amorphous InGaZnO4 with 6.9 OH per nm², band of the bend of OH bonded to Ga and In (one mode per cell) at the reacting site before the step O-H* + TiCl4 → O-TiCl3* + HCl, 1.2 nm² cell by rev-vdW-DF2 (remark: such values missed their lab check in r2SCAN+rVV10; one small patch, and a learned potential made the glass) -> ω_harm 918 cm-1
a single Pd adatom at an A step (with a square microfacet) of Pt(111) by PBEsol -> E(step foot) − E(terrace) -0.880 eV
CF3C(O)CHC(CF2)OH* → CF2C(O)CHC(CF3)O* + H* on Al/Cu-terminated η2-CuAl(001) (axes b < c < a) by harmonic transition-state theory on optB88-vdW//rev-vdW-DF2 (remark: the same calculation in rev-vdW-DF2 missed its lab check on barriers; the surface itself rearranges) -> base-10 logarithm of the forward reaction rate constant in s⁻¹ at 200 °C 6.9, base-10 logarithm of the forward reaction rate constant in s⁻¹ at 300 °C 8.0, base-10 logarithm of the forward reaction rate constant in s⁻¹ at 400 °C 8.8, log10 of the backward rate constant in site⁻¹ s⁻¹ at 300 °C and unit coverages -1.4
GeSe2 (amorphous), reaction Ge-Se + H2S → Ge-SH + H-Se of one molecule with one Ge-Se bond, at one 2.39 Å bond picked as typical, with the attacked Ge bonded to 4 Se, and the leaving Se to 1 Se and 1 Ge at an angle of 102° to the bond, in the product by r2SCAN+rVV10 (remark: a learned potential made the glass) -> net atomic charge on the attacked Ge (Bader) 1.10 e, Bader effective charge of the departing Se atom 0.07 e, partial charge (Bader) on the molecule's S -0.37 e, Bader charge q(H) of the transferred atom -0.04 e